Ba2MgO6Te (Fm-3m, no. 225), Rb_Ba, substituted fraction x = 1/8; r²SCAN; substitution energy 5.2 eV
Ni14TaZn (P4/mmm, no. 123), neutral Ta_Ni (site 2 of 5), 32 atoms per supercell; r²SCAN; density of states within about 0.4 eV of the Fermi energy 0.837 states/eV per atom; spin polarisation near the Fermi level -61.99 %; largest local magnetic moment (spin contribution) 0.980 μB
full-Heusler AlCo2Fe, Li_Fe, substituted fraction x = 1/8; HSE; density of states within about 0.4 eV of the Fermi energy 0.197 states/eV per atom; spin polarisation near the Fermi level 22.93 %; total magnetic moment per cell 45 μB; largest local magnetic moment (spin contribution) 3.276 μB
Ag3Au (C2/m, no. 12), neutral V_Au, Ag-rich case, periodic cell with 36 atoms; vdW-DF-C09 (remark: doubtful: it includes the strain energy of another functional's geometry); energy of formation 1.3 eV